DFT results

NaScIn2Cl6 (R3); DFT (PBEsol); min. optical phonon freq. at Γ (imag. as negative): 36.82 1/cm; direction-averaged optical dielectric constant: 3.972; static refractive index n(0) averaged over directions: 1.993; optical anisotropy Δn (ne − no): -0.034
TlAlGa4Ni6 (I4/mmm); MACE-MPA-0 (machine-learned potential); min. optical phonon freq. at Γ (imag. as negative): 56.65 1/cm
BaNa2HfSe3S (Cm); MACE-MPA-0 (machine-learned potential); min. optical phonon freq. at Γ (imag. as negative): 46.00 1/cm
AlWO4 (Cmmm), ε_biax = +3.6% in the (010) plane; MACE-MPA-0 (machine-learned potential) (remark: doubtful: it relaxed to a cell whose proportions differ from the given one's by over 8%); min. optical phonon freq. at Γ (imag. as negative): -101.1 1/cm
Ru2AgCu3 (Amm2), at 3 GPa; DFT (r2SCAN); min. optical phonon freq. at Γ (imag. as negative): 57.73 1/cm
Fe2PtPd (P4/mmm); SevenNet-l3i5 (machine-learned potential); min. optical phonon freq. at Γ (imag. as negative): -73.54 1/cm
MgZn2SeTeS (Cm); DFT (r2SCAN); min. optical phonon freq. at Γ (imag. as negative): 44.12 1/cm
Ti2As (I4/mmm); DFT (PBEsol); min. optical phonon freq. at Γ (imag. as negative): 124.9 1/cm
Hf3ZrN2 (Amm2); SevenNet-0 (machine-learned potential); min. optical phonon freq. at Γ (imag. as negative): -26.90 1/cm
Y3B2 (R-3m), keeping the Y3C2 lattice; r2SCAN+D3(BJ); min. optical phonon freq. at Γ (imag. as negative): 59.07 1/cm
ZrHf3N (Pm-3m); DFT (r2SCAN); min. optical phonon freq. at Γ (imag. as negative): 112.3 1/cm; dimensionless electron–phonon coupling λel-ph: 0.458; electronic MFP λe (T = 300 K): 4.241 nm
magnesium aluminate spinel, uniaxial strain ∥ [111]: +2.4%, transverse dimensions constant; DFT (PBEsol); min. optical phonon freq. at Γ (imag. as negative): 246.0 1/cm; direction-averaged optical dielectric constant: 3.140; static refractive index n(0) averaged over directions: 1.772; optical anisotropy Δn (ne − no): 0.012; vs lab value: unstrained MgAl2O4 (Fd-3m): electronic permittivity = 3 (square of refractive index); unstrained MgAl2O4 (cubic spinel, Fd-3m): refractive index = 1.72 (ceramic)
Ga2AlP2As (P-3m1); SG4; min. optical phonon freq. at Γ (imag. as negative): 78.35 1/cm
Cd2SnS2Te (P3m1); hybrid DFT (HSE06); min. optical phonon freq. at Γ (imag. as negative): 11.29 1/cm
CuAg2SiTe4 (I-42m), under uniaxial strain of +2% in the [001] direction; DFT (PBEsol); min. optical phonon freq. at Γ (imag. as negative): 47.15 1/cm
Ru2Al3 (I4/mmm), -3% biaxial strain in the (110) plane; hybrid DFT (HSE06); min. optical phonon freq. at Γ (imag. as negative): 144.4 1/cm
CdBeRb2As2 (P-4m2); PET-MAD-S 1.6 (machine-learned potential); min. optical phonon freq. at Γ (imag. as negative): -81.77 1/cm
ZnHgCd2Te4 (P3m1), +4.5% shear deformation between [0001] and [11-20]; Stillinger-Weber (force field); min. optical phonon freq. at Γ (imag. as negative): 31.42 1/cm
V4C3O (Cmmm); GFN1-xTB (tight binding); min. optical phonon freq. at Γ (imag. as negative): 153.3 1/cm
ordered Sn0.5Ge0.5Se2 (C2), under uniaxial strain of -1% in the [100] direction; PET-OMat-S (machine-learned potential); min. optical phonon freq. at Γ (imag. as negative): 41.89 1/cm
CoIrTiGe (I-4m2), under uniaxial strain of +2% in the [001] direction; DFT (r2SCAN); min. optical phonon freq. at Γ (imag. as negative): 120.1 1/cm
cobalt monogermanide (Pnma), -3% biaxial strain in (010), no Poisson relaxation; DFT (r2SCAN); min. optical phonon freq. at Γ (imag. as negative): 120.2 1/cm
PdKCs2Cl5F (Cm), keeping the Rb2KPdCl5F lattice; DFT (r2SCAN); min. optical phonon freq. at Γ (imag. as negative): 46.61 1/cm
EuOH (R-3m), -4.5% biaxial strain in the (0001) plane, other dimensions held; DFT (PBEsol); min. optical phonon freq. at Γ (imag. as negative): 100.1 1/cm
InZrSc (P63/mmc); PET-OMat-S (machine-learned potential); min. optical phonon freq. at Γ (imag. as negative): -32.38 1/cm
β-NaFeO2-type magnesium silicon nitride, ε_biax = +2.25% in the (100) plane; r2SCAN+D4; min. optical phonon freq. at Γ (imag. as negative): 218.2 1/cm; direction-averaged optical dielectric constant: 4.121; static refractive index n(0) averaged over directions: 2.030
Ni5Pt (P4/mmm); DFT (r2SCAN); min. optical phonon freq. at Γ (imag. as negative): 87.09 1/cm
Ge3Te4 (R-3m), keeping the Sn3Te4 lattice; r2SCAN+rVV10; min. optical phonon freq. at Γ (imag. as negative): 12.07 1/cm
Mo3Ti3Ge2Si (P-62m), under uniaxial strain of +1% in the [0001] direction; PET-MAD-S 1.6 (machine-learned potential); min. optical phonon freq. at Γ (imag. as negative): 115.7 1/cm
PtSrSO6 (P312); DFT (r2SCAN); min. optical phonon freq. at Γ (imag. as negative): 126.4 1/cm; direction-averaged optical dielectric constant: 4.279; static refractive index n(0) averaged over directions: 2.069; optical anisotropy Δn (ne − no): -0.469
L12 SnPd3, ε_biax = +2.4% in the (001) plane; PET-OMat-S (machine-learned potential); min. optical phonon freq. at Γ (imag. as negative): 84.95 1/cm
Ge5SSe3Te (R3m), -0.5% biaxial strain in the (0001) plane; DFT (r2SCAN); min. optical phonon freq. at Γ (imag. as negative): 34.68 1/cm